[PBEsol on HSE06 geometries] monoclinic zirconium oxide [P21/c], substitutional platinum impurity at the zirconium site, charge -3, spin 1/2, about C1 symmetry, nucleus: Pt with 4 O at 2.02 to 2.33 Å and 1 Zr at 2.79 Å, part of the defect and with the most spin (remark: transition-metal guests' couplings missed their lab check; this charge is never the stable one; the orbital term is left out, and may be large): anisotropic ¹⁹⁵Pt hyperfine coupling constant b (A∥ = a + 2b) = -206 MHz